Q: What does r2SCAN+rVV10 give for the reaction Zr(CO)* + CO(g) → Zr(CO)2* at a top Zr atom (originally bonded to 6 F) on amorphous ZrF$_4$ (a-ZrF$_4$) (1.39 nm² slab cell) (remark: not checked against measurements; one site of one small amorphous model)?
A: The ΔE$_{uptake}$ of the ligand is -0.41 eV.

Task: estimate the HSE06-D3(BJ)//r2SCAN+rVV10 result for the reaction Ti* + F* + SiH4(g) → TiH* + SiH3F(g) at a top Ti atom (originally bonded to 4 O and 2 F) on anatase TiO$_2$(101) fluorinated to 10.3 F per nm² (1.16 nm² slab cell) (remark: not checked against measurements; a state may be metastable).
Answer: ΔE$_{uptake}$ of the ligand 0.61 eV